PBEsol run on monoclinic Sn₂AgCuN₂O₂ [Pm] finished: lowest zone-centre optic mode frequency (negative when imaginary) = 36.94 cm^-1
MACE-MPA-0+D3(BJ) (machine-learned potential) run on orthorhombic GaInO₃ [Cmc2₁], under uniaxial strain of -1.5% in the [100] direction finished: lowest zone-centre optic mode frequency (negative when imaginary) = 67.54 cm^-1
r2SCAN run on rhombohedral GaBAs₂ [R3m], P = 5 GPa finished: lowest zone-centre optic mode frequency (negative when imaginary) = 83.58 cm^-1
MACE-MPA-0 (machine-learned potential) run on orthorhombic Ag₃Pt₃Mo₂ [Amm2] finished: lowest zone-centre optic mode frequency (negative when imaginary) = 46.79 cm^-1
HSE06+D3 run on trigonal In₂Mg₂S₂Se₃ [P3̄m1] finished: lowest zone-centre optic mode frequency (negative when imaginary) = 25.63 cm^-1
PBEsol run on pilsenite (Bi4Te3) [R-3m] finished: lowest zone-centre optic mode frequency (negative when imaginary) = 29.78 cm^-1
r²SCAN+D3(BJ) run on monoclinic SnCdO₃ [P2₁/m] finished: lowest zone-centre optic mode frequency (negative when imaginary) = 55.04 cm^-1, relative permittivity εr (electronic contribution, averaged over directions) = 3.983, zero-frequency electronic refractive index (directional average) = 1.996
PBEsol run on tetragonal AgTaSc [P4/nmm] finished: lowest zone-centre optic mode frequency (negative when imaginary) = 74.27 cm^-1, basal-plane ρe-ph at 300 K = 23.48 micro-ohm cm, c-axis electron-phonon resistivity at 300 K = 28.43 micro-ohm cm, λ = 0.372, mean free path of electrons at 300 K = 7.321 nm
HSE06 run on Cr3Ru [Immm] finished: lowest zone-centre optic mode frequency (negative when imaginary) = 138.4 cm^-1
MACE-MPA-0 (machine-learned potential) run on orthorhombic SnNi₄Y [Cmmm] finished: lowest zone-centre optic mode frequency (negative when imaginary) = 73.01 cm^-1
r2SCAN run on hexagonal CuScSi [P6₃/mmc], (0001) plane strained biaxially by +1.6%, remaining dimensions unchanged finished: lowest zone-centre optic mode frequency (negative when imaginary) = -151.3 cm^-1
PET-OMat-S (machine-learned potential) run on rhombohedral AlNiO₃ [R3̄] finished: lowest zone-centre optic mode frequency (negative when imaginary) = 226.9 cm^-1
r2SCAN run on rhombohedral TaNa₃SSe₃ [R3m], keeping the Ag₃TaSSe₃ lattice finished: lowest zone-centre optic mode frequency (negative when imaginary) = -79.66 cm^-1, relative permittivity εr (electronic contribution, averaged over directions) = 3.161, zero-frequency electronic refractive index (directional average) = 1.778, birefringence (ne − no) = -0.045
PET-OMat-S (machine-learned potential) run on trigonal In₃AlAs₂Bi₂ [P3m1], keeping the In₃AlAs₂Sb₂ lattice finished: lowest zone-centre optic mode frequency (negative when imaginary) = 14.22 cm^-1
PBEsol run on tetragonal InRu₂Hf [P4/mmm] finished: lowest zone-centre optic mode frequency (negative when imaginary) = 102.6 cm^-1, basal-plane ρe-ph at 300 K = 13.62 micro-ohm cm, c-axis electron-phonon resistivity at 300 K = 8.579 micro-ohm cm, λ = 0.217, mean free path of electrons at 300 K = 11.60 nm
PET-OMAD-S (machine-learned potential) run on PbAg2Se2 [P-3m1] finished: lowest zone-centre optic mode frequency (negative when imaginary) = 54.74 cm^-1